1. Mn-for-Al substitution at the Σ9 (221)[1-10] STGB of CsCl-type NiAl, most open Al substitutional site, solute coverage 1/0.74 nm⁻²: DFT-r2SCAN (remark: not checked against measurements) solute segregation energy, referenced to a substitutional site in bulk NiAl (negative values favour segregation) 0.06 eV